Simulation summary

Compound; Symmetry; Theory; Result
C10H19Br2N3; P21; r2SCAN+rVV10; "electron mass (along a) 2.0 m_e; electron mass (along b) 21 m_e"
Ba2LaCu2TaO8; P4/mmm; r2SCAN; "electron mass (in the ab plane) 0.68 m_e; electron mass (along c) 12 m_e"
KAs4O6Br; P6/mmm; r2SCAN+rVV10; "electron mass (in the ab plane) 0.76 m_e; electron mass (along c) 1.4 m_e"
Li2Cu3SbO8; R-3; r2SCAN; "electron mass (in the ab plane) 2.4 m_e; electron mass (along c) 4.3 m_e"
NaTlTcCl6; P-31c; r2SCAN+rVV10; "electron mass (in the ab plane) 8.4 m_e; electron mass (along c) 8.2 m_e"
AgCd2ZnF8; P-1; r2SCAN; electron mass (at 15° from the normal to the ac plane) 14 m_e
KMn(CN)3; P21/c; r2SCAN; "electron mass (at 8° from the normal to the ab plane) 1.5 m_e; electron mass (along b) 2.1 m_e; electron mass (at 8° from a) 2.8 m_e"
La3IO8; Cmcm; r2SCAN; "electron mass (along c) 0.65 m_e; electron mass (along b) 1.3 m_e; electron mass (along a) 1.8 m_e"
C8H18Cl3O5Pr; P-1; r2SCAN+rVV10; electron mass (at 14° from the normal to the ab plane) 19 m_e
Li2TlPSe4; I-42m; r2SCAN+rVV10; "electron mass (in the ab plane) 0.94 m_e; electron mass (along c) 1.6 m_e"
C9H12Cu2N8O3; P-1; r2SCAN+rVV10; electron mass (along a) 40 m_e
KGeVTe3; P21/m; r2SCAN+rVV10; "electron mass (along b) 3.3 m_e; electron mass (along a) 5.6 m_e"